DFT results

sinoite (Si₂N₂O), -3% biaxial strain in the (010) plane, other dimensions held by PET-OMat-S (machine-learned potential) → lowest q = 0 optical phonon frequency ν_opt (minus sign if imaginary) 245.3 cm-1
HfC (P6₃mc) by DFT (PBE) → lowest q = 0 optical phonon frequency ν_opt (minus sign if imaginary) 71.07 cm-1
GaTe, two-dimensional (2D) nanosheet, +0.8% biaxial strain in its plane by DFT-LDA → lowest q = 0 optical phonon frequency ν_opt (minus sign if imaginary) 42.73 cm-1
Cr₃Te (Fm3̄m) by PET-OMat-S (machine-learned potential) → lowest q = 0 optical phonon frequency ν_opt (minus sign if imaginary) 147.8 cm-1
SnSi4C5 (P3m1), -3.6% biaxial strain in the (0001) plane, other dimensions held by DFT (PBE) → lowest q = 0 optical phonon frequency ν_opt (minus sign if imaginary) 98.94 cm-1
B1 LaS, +2% biaxial strain in the (001) plane by DFT (PBE) → lowest q = 0 optical phonon frequency ν_opt (minus sign if imaginary) 226.1 cm-1
NbHfCN (P4/mmm), +1.5% biaxial strain in the (001) plane, other dimensions held by SevenNet-0 (machine-learned potential) → lowest q = 0 optical phonon frequency ν_opt (minus sign if imaginary) 83.45 cm-1
Sc3YN (Pm-3m) by DFT (PBE) → lowest q = 0 optical phonon frequency ν_opt (minus sign if imaginary) 161.3 cm-1